At the MACE-MPA-0 (machine-learned potential) level, monoclinic ordered YAgSe1.5S0.5 (Cm) (pressurized to 4 GPa) shows a mean atomic volume of 24 Å^3/atom.